Computed values

Within r2SCAN ΔSCF on r2SCAN+rVV10 geometries, an N atom (in C8H23N2Si; bonded to 2 C and Si, and to Ga of the surface) of reacted SiH2(NEt2)2 (turned into C8H23N2Si (with H from the slab, on Ga and O)) on amorphous InGaZnO4 with 6.9 OH groups/nm² (coverage 0.43 per nm²) (remark: its lab check passed, but had no case like this; one small patch, and a learned potential made the glass; the surface is metastable, as it has a lower form; other products may be lower) is found to have a core-level N 1s binding energy (from the vacuum level of the adsorbate-free surface, calibrated to one measured line) of 403.69 eV.
hexafluorobutadiene adsorbed on bare θ-TaN(0001), ending in Ta (coverage 1.12 per nm², intact) was studied in r2SCAN+rVV10 (remark: the surface is metastable, as it has a lower form; at best metastable, as a reacted form is lower in r2SCAN+rVV10), where its deformation energy of the surface equals 0.00 eV, its deformation energy of the adsorbate equals 0.01 eV, its interaction energy of the deformed adsorbate and surface equals -0.32 eV and its nonlocal dispersion term of the adsorption energy equals -0.27 eV.
the reaction Mo(NH3)P(PF3)* → MoP(PF3)* + NH3* on Mo/N-terminated β-Mo2N(001) was studied in harmonic transition-state theory on r2SCAN+rVV10//rev-vdW-DF2 (remark: the same calculation in rev-vdW-DF2 missed its lab check on barriers), where its log10 of the forward rate constant in s⁻¹ (200 °C) equals 6.3, its log10 of the forward rate constant in s⁻¹ (300 °C) equals 7.6 and its log10 of the forward rate constant in s⁻¹ (400 °C) equals 8.5.
The etch step *AlF + *O + HF(g) + HF(g) → *AlF-F + *O-H + HF(g) (HF splitting its H-F bond over AlF and O, with a second HF as the proton's relay) on amorphous Al2O3 slab carrying 7.2 F atoms per nm² of surface (at a site with one Al that starts bonded to F at 1.78, O at 1.80, O at 1.88, O at 1.88 and O at 1.88 Å, 1.11 nm² cell) was studied in transition-state theory on rev-vdW-DF2//r2SCAN+rVV10 (remark: not checked against measurements; a higher saddle may lie on the way; a lower path may exist; one patch of a glass that a learned potential made; one site of one small amorphous model; the products lie above the transition state; the surface is metastable, as it has a lower form), where its log10 of the rate constant of crossing the barrier in s⁻¹ (from the adsorbed state, 25 °C) equals 4.6, its log10 of the rate constant of crossing the barrier in s⁻¹ (from the adsorbed state, 250 °C) equals 8.0 and its log10 of the rate constant of crossing the barrier in s⁻¹ (from the adsorbed state, 600 °C) equals 9.9.